PBE0-D3(BJ)//ωB97X-D3(BJ) gives the post-reaction complex of the abstraction MoF₆ + GeH₃ → MoF₅ + GeH₃F in the gas phase (spin doublet) (remark: not checked against measurements) a H(298 K) − ΣH(free reactants, 298 K) of -223.4 kJ/mol.
ωB97M-V//ωB97X-D3(BJ) gives the reactant complex of the gas-phase abstraction Co(acac)2 + NH2 → Co(CH3C(O)CHC(CH2)O)(acac) + NH3 (quintet; acac: acetylacetonate) (remark: not checked against measurements) a H(298 K) − ΣH(free reactants, 298 K) of -51.0 kJ/mol.
ωB97M-V//ωB97X-D3(BJ) gives an intermediate complex in the gas-phase protolytic reaction between RuCl₂(CO)₃ and N₂H₄ forming Ru(NH₂NH)Cl(CO)₃ and HCl (singlet state, with the old H-N and the new Ru-N as its only reacting bonds) (remark: not checked against measurements) a H(298 K) − ΣH(free reactants, 298 K) of -114.7 kJ/mol.
PBE0-D3(BJ)//ωB97X-D3(BJ) predicts that the product complex of the gas-phase ligand exchange Zr(N(CH3)2)4 + SiH2Cl2 → Zr(N(CH3)2)3Cl + SiH2ClN(CH3)2 (singlet) (remark: not checked against measurements) has a H(298 K) − ΣH(free reactants, 298 K) of -138.6 kJ/mol.
ωB97M-V//ωB97X-D3(BJ) gives the product complex (PC) for the ligand exchange SiH₂I₂(g) + Al(C₂H₅)₃(g) → SiH₂ICH₂CH₃(g) + Al(C₂H₅)₂I(g) (multiplicity: singlet) (remark: not checked against measurements) a H(298 K) − ΣH(free reactants, 298 K) of -150.1 kJ/mol.
PBE0-D3(BJ)//ωB97X-D3(BJ) predicts that the product complex (PC) for the ligand exchange Zr(CH₃)₂F₂(g) + Al(CH₃)₃(g) → Zr(CH₃)₃F(g) + Al(CH₃)₂F(g) (multiplicity: singlet) (remark: not checked against measurements) has a H(298 K) − ΣH(free reactants, 298 K) of -97.9 kJ/mol.
PW6B95-D3(BJ)//ωB97X-D3(BJ) gives the reactant complex of the gas-phase ligand exchange Rh(hfac)(CO)2 + BH3 → RhH(CO)2 + BH2OC(CF3)(CHC(CF3)(O)) (singlet; hfac: hexafluoroacetylacetonate) (remark: not checked against measurements) a H(298 K) − ΣH(free reactants, 298 K) of -37.0 kJ/mol.
r2SCAN-D4//ωB97X-D3(BJ) gives the product complex (PC) for the ligand exchange InF₃(g) + SiH₂Cl₂(g) → InHF₂(g) + SiHCl₂F(g) (multiplicity: singlet) (remark: not checked against measurements) a H(298 K) − ΣH(free reactants, 298 K) of -172.7 kJ/mol.
PBE0-D3(BJ)//ωB97X-D3(BJ) gives the product complex (PC) for the ligand exchange HfI₄(g) + In(CH₃)₃(g) → Hf(CH₃)I₃(g) + In(CH₃)₂I(g) (multiplicity: singlet) (remark: not checked against measurements) a H(298 K) − ΣH(free reactants, 298 K) of -82.9 kJ/mol.
PBE0-D3(BJ)//ωB97X-D3(BJ) gives an intermediate of the gas-phase protolysis Ru(Me-amd)2(CO)2 + HI → Ru(Me-amd)I(CO)2 + HMe-amd (singlet, whose only reacting bonds are the old Ru-N and the new H-N; HMe-amd: N,N'-dimethylacetamidine, Me-amd: N,N'-dimethylacetamidinate) (remark: not checked against measurements) a H(298 K) − ΣH(free reactants, 298 K) of -72.6 kJ/mol.
r2SCAN-D4//ωB97X-D3(BJ) gives the reactant complex of the gas-phase oxidative addition Ru(CH3)Cp(CO) + HBr → RuH(CH3)CpBr(CO) (multiplicity: singlet) (remark: not checked against measurements) a H(298 K) − ΣH(free reactants, 298 K) of -57.1 kJ/mol.
ωB97M-V//ωB97X-D3(BJ) predicts that the reactant complex of the gas-phase abstraction Ru(PhEt)(chd) + F → Ru(cyclo[CH2CHCHCHCHCH])(PhEt) + HF (doublet; PhEt: ethylbenzene, chd: 1,3-cyclohexadiene) (remark: not checked against measurements) has a H(298 K) − ΣH(free reactants, 298 K) of -242.0 kJ/mol.
r2SCAN-D4//ωB97X-D3(BJ) gives the reactant complex of the gas-phase abstraction Cu(P(CH3)3)(acac) + CH3 → Cu(P(CH2)(CH3)2)(acac) + CH4 (doublet; acac: acetylacetonate) (remark: not checked against measurements) a H(298 K) − ΣH(free reactants, 298 K) of -65.7 kJ/mol.
PBE0-D3(BJ)//ωB97X-D3(BJ) gives the product complex of the gas-phase protonolysis Sn(N(CH₃)₂)4 + N₂H₄ → Sn(N(CH₃)₂)3(NH₂NH) + HN(CH₃)₂ (multiplicity: singlet) (remark: not checked against measurements) a H(298 K) − ΣH(free reactants, 298 K) of -40.6 kJ/mol.
ωB97M-V//ωB97X-D3(BJ) gives an intermediate of the gas-phase reaction Ru(C2H5)Cp(CO)2 + HOSiH2OSiH2OH → Ru(OSiH2OSiH2OH)Cp(CO)2 + C2H6 (singlet, whose only reacting bonds are the old Ru-C and the old H-O and the new H-C; path: proton relay through the neighboring OH; second reactant: a molecular model of a pair of neighbouring silanols; surface modeled: silica) (remark: not checked against measurements) a H(298 K) − ΣH(free reactants, 298 K) of 107.7 kJ/mol.
ωB97M-V//ωB97X-D3(BJ) predicts that the reactant complex of the gas-phase oxidative addition Rh(acac) + Cl2 → Rh(acac)Cl2 (triplet; acac: acetylacetonate) (remark: not checked against measurements; a ground state's spin is unsure) has a H(298 K) − ΣH(free reactants, 298 K) of -58.0 kJ/mol.
ωB97M-V//ωB97X-D3(BJ) predicts that the Sc(OH)Br₂···H₂O precursor complex on the gas-phase protolysis pathway to Sc(OH)₂Br + HBr (multiplicity: singlet) (remark: not checked against measurements) has a H(298 K) − ΣH(free reactants, 298 K) of -114.0 kJ/mol.
r2SCAN-D4//ωB97X-D3(BJ) predicts that the reactant complex of the gas-phase ligand exchange Ni(acac)2 + SiH(CH3)3 → NiH(acac) + Si(CH3)3(OC(CH3)(CHC(CH3)(O))) (triplet; acac: acetylacetonate) (remark: not checked against measurements; a ground state's spin is unsure) has a H(298 K) − ΣH(free reactants, 298 K) of -32.9 kJ/mol.
r2SCAN-D4//ωB97X-D3(BJ) gives the product complex of the gas-phase ligand exchange Ni(dmap)2 + AlH3 → NiH(dmap) + AlH2(dmap) (singlet; dmap: 1-dimethylamino-2-propoxide) (remark: not checked against measurements; spin-contaminated) a H(298 K) − ΣH(free reactants, 298 K) of -297.0 kJ/mol.
ωB97M-V//ωB97X-D3(BJ) predicts that the reactant complex of the gas-phase reaction Ru(cyclo[CHCHCHCHN])(EtCp) + SiF(OSiH3)3 → Ru(cyclo[CHCHCHCHN])F + Si(OSiH3)3(cyclo[C(CH2CH3)CHCHCHCH]) (singlet; second reactant: a molecular model of a fluoride; surface modeled: silica) (remark: not checked against measurements) has a H(298 K) − ΣH(free reactants, 298 K) of -41.0 kJ/mol.
PW6B95-D3(BJ)//ωB97X-D3(BJ) gives the reactant complex of the gas-phase silylation Cu(iPr-amd) + Si2Cl6 → Cu(SiCl3) + SiCl3N(C(CH3)(NCH(CH3)2))(CH(CH3)2) (singlet; iPr-amd: N,N'-diisopropylacetamidinate) (remark: not checked against measurements) a H(298 K) − ΣH(free reactants, 298 K) of -145.9 kJ/mol.
PBE0-D3(BJ)//ωB97X-D3(BJ) gives the product complex (PC) for the ligand exchange InH₂F(g) + AlH₃(g) → InH₃(g) + AlH₂F(g) (multiplicity: singlet) (remark: not checked against measurements) a H(298 K) − ΣH(free reactants, 298 K) of -220.0 kJ/mol.
r2SCAN-D4//ωB97X-D3(BJ) predicts that the reactant complex of the gas-phase silylation Mo(N(CH3)2)4 + SiH2Cl2 → Mo(N(CH3)2)3(SiHCl2) + HN(CH3)2 (multiplicity: singlet) (remark: not checked against measurements) has a H(298 K) − ΣH(free reactants, 298 K) of -13.5 kJ/mol.
ωB97M-V//ωB97X-D3(BJ) predicts that the reactant complex of the gas-phase oxidative addition Ir(C2H4)(acac) + HI → IrH(C2H4)(acac)I (singlet; acac: acetylacetonate) (remark: not checked against measurements) has a H(298 K) − ΣH(free reactants, 298 K) of -110.5 kJ/mol.